{"formula": "WRuCoAl", "sg": "Pmmm", "xc": "DFT-HSE06", "enthalpy of formation [eV/atom]": -0.34}
{"formula": "Co2 Ga1 Pt1 Sc4", "sg": "#166", "xc": "r2SCAN+rVV10", "enthalpy of formation [eV/atom]": -0.71}
{"formula": "YAuSnS3", "sg": "Cmcm", "xc": "PET-MAD-S 1.6+D3(BJ) (machine-learned potential)", "enthalpy of formation [eV/atom]": -1.23}
{"formula": "Ba2 La2 O12 W2 Zn1", "sg": "#148", "xc": "SCAN", "remark": "doubtful: it includes the strain energy of another functional's geometry", "enthalpy of formation [eV/atom]": -3.02}
{"formula": "YGaSiGe", "sg": "P4/mmm", "xc": "SevenNet-l3i5 (machine-learned potential)", "enthalpy of formation [eV/atom]": -0.38}
{"formula": "Al3 In1 N1 P3", "sg": "#25", "xc": "DFT-r2SCAN", "enthalpy of formation [eV/atom]": -0.64}
{"formula": "ordered Ga0.2Al0.8P0.4As0.6", "sg": "#119", "xc": "r2SCAN+D3(BJ)", "enthalpy of formation [eV/atom]": -0.60}
{"formula": "Ta2Pd4Hg3", "sg": "C2/m", "xc": "MS-B86bl", "enthalpy of formation [eV/atom]": -0.10}
{"formula": "Co5 Mo1 Ti6", "sg": "#71", "xc": "mBEEF", "remark": "doubtful: it includes the strain energy of another functional's geometry", "enthalpy of formation [eV/atom]": -0.46}
{"formula": "Cu1 Np1 S2", "sg": "#14", "xc": "DFT-PBEsol", "enthalpy of formation [eV/atom]": -0.91}
{"formula": "Ca2 F1 O3 Sc1", "sg": "#129", "xc": "DFT-PBEsol", "enthalpy of formation [eV/atom]": -3.35}
{"formula": "PbHg3SSe3", "sg": "P3m1", "xc": "PET-MAD-S 1.6+D3(BJ) (machine-learned potential)", "enthalpy of formation [eV/atom]": -0.28}
{"formula": "Cd2 In1 Na1 S4", "sg": "#121", "xc": "DFT-HSE06", "enthalpy of formation [eV/atom]": -0.85}
{"formula": "Mg1 Mo1 S4", "sg": "#13", "xc": "DFT-r2SCAN", "enthalpy of formation [eV/atom]": -0.73}
{"formula": "BaPb2Nb2O8", "sg": "R3m", "xc": "LAK", "remark": "doubtful: it includes the strain energy of another functional's geometry", "enthalpy of formation [eV/atom]": -2.62}
{"formula": "Nb2 Pt1 V2", "sg": "#6", "case": "Pm atomic arrangement with 52% mixed pairs", "xc": "DFT (LDA)", "remark": "doubtful: it includes the strain energy of another functional's geometry", "enthalpy of formation [eV/atom]": -0.18}
{"formula": "Hf2 S2 Se4 Sn1", "sg": "#156", "xc": "r2SCAN+rVV10", "enthalpy of formation [eV/atom]": -1.26}
{"formula": "Ni1 Si3 Ta2", "sg": "#69", "xc": "vdW-DF2", "enthalpy of formation [eV/atom]": 0.11}
{"formula": "Al4 Mo3", "sg": "#139", "xc": "PET-OMat-S (machine-learned potential)", "enthalpy of formation [eV/atom]": -0.18}
{"formula": "KIn3Sb2Te2", "sg": "P-4m2", "xc": "PET-MAD-S 1.6 (machine-learned potential)", "enthalpy of formation [eV/atom]": -0.51}
{"formula": "C1 Ge6 Pb1 Si6", "sg": "#8", "xc": "DFT-r2SCAN", "enthalpy of formation [eV/atom]": 0.20}
{"formula": "Cr1 Li1 S2", "sg": "#164", "xc": "WC", "remark": "not the ground state", "enthalpy of formation [eV/atom]": -1.05}
{"formula": "Cs2 O6 Pt1 Te1", "sg": "#164", "xc": "DFT-PBEsol", "enthalpy of formation [eV/atom]": -1.27}
{"formula": "HgTe (mercuric telluride)", "sg": "#136", "xc": "DFT-r2SCAN", "enthalpy of formation [eV/atom]": -0.15, "measured": "HgTe (F-43m): formation enthalpy -0.165 eV/atom (298 K)"}